DFT results

CuLa3Se7Sn (P63, hexagonal), substitutional Mg impurity at the La site, at the defect's most favorable μ limit by r²SCAN+rVV10 with HSE06 band edges (remark: further charges may be stable) => defect formation energy at the valence band maximum (q = +1) 1.79 eV, defect formation energy at the valence band maximum (q = 0) 1.50 eV, defect formation energy at the valence band maximum (q = -1) 1.98 eV
Hg2Rb(001) surface (Imma, orthorhombic), 2 Hg termination above Rb by r²SCAN => half the trace of the surface stress tensor (tensile positive) 0.0 N/m
zincite (OZn), complex formed by a substitutional S impurity at the O site and a substitutional Sn impurity at the Zn site by HSE (remark: shallow levels aren't counted) => highest stable charge state 2 e, minimum stable defect charge q 0 e
BaIr1.5Fe0.5P2 (I4/mmm, tetragonal), random substitutional alloy by r²SCAN => heat of formation -0.94 eV per atom